Computed values

C in Fd-3m, point defect Zn_C, charge -1, spin 1/2, about C3v symmetry, nucleus: C with 4 C at 1.53 to 1.54 Å, 3.73 Å from the atom with the most spin, mean of 3 alike by r²SCAN on HSE06 geometries (remark: in a test radical the isotropic part was over 25% off the all-electron value) -> isotropic ¹³C hyperfine coupling constant 5.23 MHz, ¹³C anisotropic hyperfine parameter b (A∥ = a + 2b) 1.20 MHz